First-principles data

Q: What does r2SCAN+rVV10 give for Ca3CdCl8 (R-3m, rhombohedral)?
A: The electron density of states mass is 0.53 m_e, the effective density of conduction states at 300 K is 9.6e+18 per cm³, the distance to the next conduction band is 1.53 eV, the hole mass is 2.7 m_e, the hole density of states mass is 5.3 m_e and the effective density of valence states at 300 K is 3.1e+20 per cm³.

Q: What does r2SCAN+rVV10 give for AsBa6Cl3P2 (C2/m, monoclinic)?
A: The electron density of states mass is 1.1 m_e, the effective density of conduction states at 300 K is 3e+19 per cm³, the distance to the next conduction band is 0.46 eV, the hole mass is 5.0 m_e, the hole density of states mass is 10 m_e and the effective density of valence states at 300 K is 8.1e+20 per cm³.

Q: What does r²SCAN give for calciborite (calcium metaborate) (Pccn, orthorhombic)?
A: The electron density of states mass is 0.63 m_e, the effective density of conduction states at 300 K is 1.3e+19 per cm³, the distance to the next conduction band is 0.48 eV, the hole mass is 12 m_e, the hole density of states mass is 16 m_e and the effective density of valence states at 300 K is 1.6e+21 per cm³.

Q: What does r2SCAN+rVV10 give for C16H6O10V2 (I4_122, tetragonal)?
A: The electron density of states mass is 2.3 m_e, the effective density of conduction states at 300 K is 8.7e+19 per cm³, the distance to the next conduction band of its spin is 0.18 eV, the distance to the conduction bottom of the other spin is 0.76 eV, the hole mass is 2.1 m_e and the hole density of states mass is 3.1 m_e.

Q: What does r²SCAN give for Bi3O4At (P4/mmm)?
A: The electron density of states mass is 0.22 m_e, the effective density of conduction states at 300 K is 2.6e+18 per cm³, the distance to the next conduction band is 1.77 eV, the hole mass is 0.58 m_e, the hole density of states mass is 2.7 m_e and the effective density of valence states at 300 K is 1.1e+20 per cm³.

Q: What does r2SCAN+U give for Ba6Mn2Na2O17Ta2 (P-3m1, trigonal)?
A: The electron density of states mass is 6.9 m_e, the effective density of conduction states at 300 K is 4.5e+20 per cm³, the distance to the next conduction band of its spin is 0.00 eV, the distance to the conduction bottom of the other spin is 0.74 eV, the hole mass is 5.7 m_e and the hole density of states mass is 5.2 m_e.

Task: estimate the r2SCAN+rVV10 result for KSb2Se4 (P-1, triclinic).
Answer: electron density of states mass 1.9 m_e, effective density of conduction states at 300 K 6.4e+19 per cm³, distance to the next conduction band 0.11 eV, hole mass 0.92 m_e, hole density of states mass 1.5 m_e and effective density of valence states at 300 K 4.5e+19 per cm³

Task: estimate the r2SCAN+rVV10 result for As14Ba3 (P2_1/c, monoclinic).
Answer: electron density of states mass 2.7 m_e, effective density of conduction states at 300 K 1.1e+20 per cm³, distance to the next conduction band 0.00 eV, hole mass 1.3 m_e, hole density of states mass 3.0 m_e and effective density of valence states at 300 K 1.3e+20 per cm³

Q: What does r2SCAN+rVV10 give for As2K3NdS8 (C2/c, monoclinic)?
A: The electron density of states mass is 0.89 m_e, the effective density of conduction states at 300 K is 2.1e+19 per cm³, the distance to the next conduction band is 0.37 eV, the hole mass is 1.4 m_e, the hole density of states mass is 1.5 m_e and the effective density of valence states at 300 K is 4.7e+19 per cm³.

Task: estimate the r2SCAN+rVV10 result for NaPaTe4Tl2 (P2/m, monoclinic).
Answer: electron density of states mass 8.0 m_e, effective density of conduction states at 300 K 5.7e+20 per cm³, distance to the next conduction band 0.04 eV, hole mass 0.74 m_e, hole density of states mass 0.86 m_e and effective density of valence states at 300 K 2e+19 per cm³

Task: estimate the r²SCAN result for ZnHfF6 (R-3).
Answer: electron density of states mass 0.58 m_e, effective density of conduction states at 300 K 1.1e+19 per cm³, distance to the next conduction band 0.78 eV, hole mass 2.4 m_e, hole density of states mass 10 m_e and effective density of valence states at 300 K 8.1e+20 per cm³

Q: What does r²SCAN give for CuF5Pb (C2/c, monoclinic)?
A: The electron density of states mass is 3.4 m_e, the effective density of conduction states at 300 K is 1.5e+20 per cm³, the distance to the next conduction band of its spin is 0.42 eV, the hole mass is 0.69 m_e, the hole density of states mass is 1.1 m_e and the effective density of valence states at 300 K is 2.8e+19 per cm³.

Q: What does r2SCAN+rVV10 give for FrS4Y (P4/nbm, tetragonal)?
A: The electron density of states mass is 2.2 m_e, the effective density of conduction states at 300 K is 8.4e+19 per cm³, the distance to the next conduction band is 0.36 eV, the hole mass is 0.51 m_e, the hole density of states mass is 1.3 m_e and the effective density of valence states at 300 K is 3.8e+19 per cm³.

Task: estimate the r²SCAN result for Y2SiS5 (P21/c).
Answer: electron density of states mass 1.5 m_e, effective density of conduction states at 300 K 4.4e+19 per cm³, distance to the next conduction band 0.06 eV, hole mass 1.9 m_e, hole density of states mass 2.8 m_e and effective density of valence states at 300 K 1.2e+20 per cm³

Task: estimate the r²SCAN result for LiO12P4Sm (C2/c, monoclinic).
Answer: electron density of states mass 0.54 m_e, effective density of conduction states at 300 K 9.9e+18 per cm³, distance to the next conduction band 0.33 eV, hole mass 31 m_e, hole density of states mass 19 m_e and effective density of valence states at 300 K 2.1e+21 per cm³

Q: What does r2SCAN+rVV10 give for RbBiSe2 (R-3m)?
A: The electron density of states mass is 0.30 m_e, the effective density of conduction states at 300 K is 4.1e+18 per cm³, the distance to the next conduction band is 1.30 eV, the hole mass is 1.3 m_e, the hole density of states mass is 11 m_e and the effective density of valence states at 300 K is 8.6e+20 per cm³.

Task: estimate the r2SCAN+rVV10 result for CaZrSe3 (Pnma).
Answer: electron density of states mass 0.68 m_e, effective density of conduction states at 300 K 1.4e+19 per cm³, distance to the next conduction band 0.07 eV, hole mass 0.66 m_e, hole density of states mass 0.75 m_e and effective density of valence states at 300 K 1.6e+19 per cm³

Q: What does r2SCAN+rVV10 give for PuBrCl3 (Cmcm)?
A: The electron density of states mass is 3.9 m_e, the effective density of conduction states at 300 K is 1.9e+20 per cm³, the distance to the next conduction band of its spin is 0.00 eV, the distance to the conduction bottom of the other spin is 1.31 eV, the hole mass is 3.4 m_e and the hole density of states mass is 4.2 m_e.

Task: estimate the r2SCAN+rVV10 result for C17H15BrO2 (P21).
Answer: electron density of states mass 6.0 m_e, effective density of conduction states at 300 K 3.6e+20 per cm³, distance to the next conduction band 0.00 eV, hole mass 8.0 m_e, hole density of states mass 5.0 m_e and effective density of valence states at 300 K 2.8e+20 per cm³

Q: What does r2SCAN+U give for AlF6LiNi (P4_2nm, tetragonal)?
A: The electron density of states mass is 49 m_e, the effective density of conduction states at 300 K is 8.7e+21 per cm³, the distance to the next conduction band of its spin is 0.00 eV, the hole density of states mass is 27 m_e, the effective density of valence states at 300 K is 3.5e+21 per cm³ and the distance to the next valence band of its spin is 0.00 eV.

Task: estimate the r²SCAN result for Na2(OH)I (P21/m).
Answer: electron density of states mass 0.34 m_e, effective density of conduction states at 300 K 5.1e+18 per cm³, distance to the next conduction band 1.69 eV, hole mass 0.73 m_e, hole density of states mass 2.3 m_e and effective density of valence states at 300 K 8.9e+19 per cm³

Q: What does r2SCAN+U give for F6LiRaV (C2, monoclinic)?
A: The electron density of states mass is 29 m_e, the effective density of conduction states at 300 K is 4e+21 per cm³, the distance to the next conduction band of its spin is 1.89 eV, the distance to the conduction bottom of the other spin is 1.25 eV, the hole density of states mass is 23 m_e and the effective density of valence states at 300 K is 2.8e+21 per cm³.

Task: estimate the r2SCAN+rVV10 result for C10H10N4O2 (P-1, triclinic).
Answer: electron density of states mass 10 m_e, effective density of conduction states at 300 K 7.9e+20 per cm³, distance to the next conduction band 0.00 eV, hole mass 11 m_e, hole density of states mass 11 m_e and effective density of valence states at 300 K 8.7e+20 per cm³

Q: What does r²SCAN give for Ra2ScO3Cl (P4/nmm)?
A: The electron density of states mass is 0.68 m_e, the effective density of conduction states at 300 K is 1.4e+19 per cm³, the distance to the next conduction band is 0.32 eV, the hole mass is 2.9 m_e, the hole density of states mass is 4.8 m_e and the effective density of valence states at 300 K is 2.6e+20 per cm³.